Computed values

At the optB88-vdW level, PtPbBiO₆ (P312) shows an electronic density of states near the Fermi level (within about 0.2 eV) of 0.374 states/eV per atom.